Simulation summary

According to Hartree-Fock, Ag1 Al2 Li1 Se8 Sn2 (Imm2) (remark: doubtful: it includes the strain energy of another functional's geometry) has a ΔH_mix relative to AgAlSnSe4 (Imma) and LiAlSnSe4 (Imma) of 3.683 meV atom⁻¹.